Calculations on antifluorite SiSr<sub>2</sub> (ε<sub>biax</sub> = +1.6% in the (001) plane, all other strains zero) with PBEsol yield a strain energy per atom of 3.702 meV per atom and an average in-plane stress (tensile positive) of 1.227 GPa.
With PBEsol, we obtain for Ba<sub>3</sub>Ga<sub>4</sub>Si<sub>4</sub>Sr (No. 187) a C33 of 85.06 GPa, a C44 of 40.90 GPa, a highest zone-center phonon frequency of the computed cell of 355.6 cm-1, a mixing enthalpy with respect to P-6m2 SrGaSi and P-6m2 BaGaSi of 4.958 meV per atom, a ν<sub>VRH</sub> of 0.195 and a speed of sound (longitudinal, polycrystalline) of 4.777 km s⁻¹.